Calculated properties

| crystal | space group | functional | m_h* (∥ b) [mₑ] | hole effective mass at 9° from the c* axis [mₑ] | hole effective mass at 9 degrees from the crystallographic a direction [mₑ] |
|---|---|---|---|---|---|
| RbBiMnSe3 | P21/m | r2SCAN+rVV10 | 1.5 | 3.2 | 6.6 |